Simulation summary

According to DFT (r2SCAN), β-Ga2O3 (C2/m) with Sc on 8.33% of the Ga sites (3.2×10²¹ cm⁻³) (periodic array of neutral dopants, site beside 6 O, at the undoped r2SCAN lattice, site symmetry m) (remark: not checked against measurements) has an average first-shell distance around scandium of 2.087 Å, a shortest bond length around Sc of 2.021 Å, a maximum nearest-neighbour distance of Sc of 2.163 Å, a Sc displacement from the substitutional site of 0.06 Å and an average nearest-neighbor distance of the replaced atom in the undoped crystal of 1.998 Å.